crystal, space group, system, functional, isotropic ⁷Li hyperfine coupling a [MHz], axial ⁷Li hyperfine coupling b (A∥ = a + 2b) [MHz], quadrupole coupling eQVzz/h of ⁷Li [MHz], net spin on the atom (in its Voronoi cell) [electrons]
beta-Ga2O3, C2/m, "Li on Ga's site next to Si on Ga's site, charge 0, spin 1/2, on the Ga site with 4 O at a mean 1.84 Å and the Ga site with 4 O at a mean 1.84 Å, about C1 symmetry, nucleus: Li with 4 O at 1.86 to 1.99 Å, part of the defect, 1.99 Å from the atom with the most spin", DD-PBE0 on HSE06 geometries, -3.03, 2.73, 0.21, -0.004